DFT results

Within PET-MAD-S 1.6 (machine-learned potential), Pb5SnS5Se (P3m1) (+2.4% biaxial strain in the (0001) plane) is found to have a strain energy Es of 6.613 meV per atom and an average of the two in-plane principal stresses (tension taken as positive) of 1.656 GPa.
Within DFT-PBEsol, Rh2PtSn (P4/mmm, no. 123) is found to have an electronic DOS in a window of about ±0.2 eV centered on the Fermi energy of 0.786 states/eV per atom, a mean carrier speed at the Fermi energy of 3.688 10⁵ m/s, an arithmetic mean of the Voigt and Reuss shear moduli of 100.2 GPa, a VRH Young's modulus of 262.8 GPa, a second-order elastic constant C11 of 339.8 GPa and a second-order elastic constant C12 of 159.7 GPa.
Within MACE-MPA-0 (machine-learned potential), ordered Mg0.5Zn0.5S0.25Te0.75 (Cm, no. 8) is found to have a cell volume per atom of 29.4 Å³ per atom.
CsLiSnF6 (P312, no. 149) was studied in HSE06+BSE, where its ground-state direct-exciton binding energy equals 3.059 eV, its energy of the lowest optically active exciton equals 5.466 eV and its refractive index n at 589 nm with electron-hole interaction equals 1.498.
Within DFT-PBEsol, Ga2Te5 (I4/m, no. 87) is found to have a softest optical mode frequency at q = 0 (negative if unstable) of 59.85 cm-1, a lattice thermal conductivity (κxx + κyy + κzz)/3 at 300 K of 2.505 W/(m·K), a κL perpendicular to c at 300 K of 2.221 W/(m·K), a lattice thermal conductivity parallel to c (300 K) of 3.073 W/(m·K) and an average κL at 300 K (isotopically pure) of 2.550 W/(m·K).
Zn4SSe2Te (P-4m2) was studied in DFT-PBEsol (remark: doubtful), where its static εr equals 10.6.
ordered HgSn0.5Si0.5As2 (I-4, no. 82) (+1% equibiaxial strain in (001)) was studied in DFT-PBEsol (remark: without LO-TO splitting), where its top zone-centre optical mode equals 354 cm-1.
ScAl5N6 (P3m1) was studied in LAK, where its reciprocal of the direction-averaged inverse hole effective mass equals 1.476 m₀.
Within PET-OMAD-S (machine-learned potential), ordered Zr0.5Ti0.5PtSi (P-4m2, no. 115) (-4.5% equibiaxial strain in (001)) is found to have a softest optical mode frequency at q = 0 (negative if unstable) of 103.4 cm-1.
Within DFT-PBEsol, BaPH (R3m, no. 160) is found to have an electron effective mass m* of 0.42 m₀.
VW (Fd-3m, no. 227) (periodic 2/2 multilayer) was studied in DFT-HSE06, where its computed VBM–CBM gap equals 0.00 eV.
V5Ni (Cmmm) (at 3 GPa) was studied in DFT-r2SCAN, where its distance from Ni to its farthest first-shell neighbor equals 2.983 Å and its relative volume change equals -1.426 %.